First-principles data

Compound; Symmetry; System; Theory; Remark; Result
indium gallium zinc oxide (ZnInGaO4); R3m; W atom occupying a Ga lattice site (W_Ga), ordered approximant, net defect charge +3 e; DFT-HSE06; its small supercell probably lowers the symmetry; "distance between W and its 3 nearest O neighbours 1.82 Å; k_stretch(W–O) for the 3 nearest O atoms 27.1 eV/Å²; distance from W to each of its 4th through 5th closest O neighbors 1.91 Å; radial spring constant between tungsten and the 4th to 5th closest oxygen atoms 12.5 eV/Å²"
monoclinic hafnia; -; W atom occupying a Hf lattice site (W_Hf), defect charge of +2; DFT-HSE06; -; "separation between tungsten and its 4th closest neighboring oxygen atom 1.99 Å; W–O stretching force constant for the 4th nearest O atom 7.4 eV/Å²; separation between tungsten and its 5th closest neighboring oxygen atom 2.01 Å; W–O stretching force constant for the 5th nearest O atom 6.0 eV/Å²; separation between tungsten and its 6th closest neighboring oxygen atom 2.13 Å; W–O stretching force constant for the 6th nearest O atom 1.5 eV/Å²"
sapphire (aluminum oxide); -; W atom occupying an Al lattice site (W_Al), defect charge of +3; DFT-r2SCAN; -; "distance between W and its 3 nearest O neighbours 1.84 Å; k_stretch(W–O) for the 3 nearest O atoms 22.2 eV/Å²; distance from W to each of its 4th through 6th closest O neighbors 1.97 Å; radial spring constant between tungsten and the 4th to 6th closest oxygen atoms 9.9 eV/Å²"